Simulation summary

formula  space group  case  measured  functional  remark  result
tetragonal Rb3Cd2Cl7  I4/mmm  -  -  DFT (LDA)  -  theoretical VBM–CBM gap 2.42 eV
orthorhombic Mn2VCr3W2O16  Imm2  -  -  DFT-r2SCAN  not the ground state  ΔE_f -2.31 eV/atom
antifluorite Mg2Ge  Fm-3m  Ir(Mg) center, site fraction 1/32  -  vdW-DF  doubtful: the moment doesn't fit the electron count, so bands are partly filled on this k-mesh  total spin moment m_s of the cell 1.871 μ_B; largest local magnetic moment (spin contribution) 0.717 μ_B
Pt4S3Te5  P3m1  -  -  SCAN+rVV10  -  near-Fermi-level density of states (DOS, window half-width ≈ 0.4 eV) 0.323 states/eV per atom
orthorhombic ordered Ga0.25Al0.75Sb0.25P0.25As0.5  Amm2  -  -  DFT-PBEsol  doubtful  mean high-frequency relative permittivity 10.82; static refractive index n(0) averaged over directions 3.289
ZnSiPAs  I212121  S substituting for As, 1 in 8  -  DFT-HSE06  -  theoretical largest gap near E_F 1.564 eV; theoretical HOMO-LUMO energy gap ΔE_HL 0.000 eV
AlPSiS  P3m1  sheet, 2 layers  -  HSE06+D3  doubtful  E_vac − E_CBM 5.12 eV
monoclinic SrAgCrSe3  P21/m  -  -  DFT-r2SCAN  -  lattice parameter along the a axis 7.667 Å; unit-cell parameter b 3.992 Å; unit cell dimension c 9.316 Å; conventional unit-cell parameter β 107.1 deg
monoclinic Ag2Cu3Al2  C2/m  -  -  MACE-MPA-0 (machine-learned potential)  -  bulk modulus B 108 GPa
Mg5Ni  P-62m  neutral Mg vacancy (next to 10 Mg and 2 Ni), 36-atom cell  -  DFT (LDA)  -  near-Fermi-level density of states (DOS, window half-width ≈ 0.4 eV) 0.461 states/eV per atom
LiLaC2O6  C2/c  Cl substituting for O (site 3 of 3), 1 in 24  -  r2SCAN+D3(BJ)  -  total spin moment m_s of the cell 1 μ_B; largest local magnetic moment (spin contribution) 0.241 μ_B
tetragonal PbSn4SeTe4  I4/mmm  (100) surface, film 8.8 angstroms in thickness  -  DFT-HSE06  -  E_vac − E_CBM 3.86 eV
monoclinic In5N2PAs2  Cm  -  -  DFT-r2SCAN  -  near-Fermi-level density of states (DOS, window half-width ≈ 0.4 eV) 0.083 states/eV per atom
tetragonal Co2AuSe4  I41/amd  neutral B(i) center, 28-atom supercell  -  DFT-PBEsol  -  near-Fermi-level density of states (DOS, window half-width ≈ 0.4 eV) 0.414 states/eV per atom
TaCrAlC  P-6m2  -  -  DFT-r2SCAN  -  lattice parameter along the a axis 3.003 Å; unit cell dimension c 13.41 Å; mass density 8.623 g/cm³; mean nearest-neighbour distance 2.243 Å; shortest interatomic contact 1.991 Å
tetragonal Ag2CuSnSe4  I-42m  (100) surface, film 14.2 angstroms in thickness  -  r2SCAN+D3(BJ)  -  near-Fermi-level density of states (DOS, window half-width ≈ 0.2 eV) 0.486 states/eV per atom
monoclinic ZrVSe4  P2/m  -  -  rVV10  -  bulk modulus B 39 GPa
orthorhombic CuAsSe  Pnma  -  -  DFT-r2SCAN  -  lattice parameter along the a axis 11.74 Å; unit-cell parameter b 3.932 Å; unit cell dimension c 5.570 Å
monoclinic ordered HfS1.25Se0.25Te0.5  Pm  -  -  HSE06+D3  -  theoretical VBM–CBM gap 0.47 eV
orthorhombic Pb3O4  Pbam  Cu(Pb) center (site 2 of 2), site fraction 1/12  undoped Pb3O4 (P42/mbc): band gap = 2.1 eV (diffuse reflectance spectroscopy)  DFT-r2SCAN  -  theoretical largest gap near E_F 1.288 eV; theoretical HOMO-LUMO energy gap ΔE_HL 1.288 eV
Ba2CaSeO6  Fm-3m  -  -  SevenNet-l3i5 (machine-learned potential)  -  ΔE_f -2.14 eV/atom
monoclinic CdInGaO4  Cm  neutral V(Cd) center, 28-atom supercell  -  DFT (LDA)  -  total spin moment m_s of the cell 2 μ_B; largest local magnetic moment (spin contribution) 0.268 μ_B
hexagonal YIrBi  P-62m  (10-10) surface, film 19.7 angstroms in thickness  -  DFT-r2SCAN  -  near-Fermi-level density of states (DOS, window half-width ≈ 0.2 eV) 0.503 states/eV per atom
monoclinic Sn3Ge3Se4Te2  Cm  -  -  MS2  doubtful: it includes the strain energy of another functional's geometry  ΔE_f -0.23 eV/atom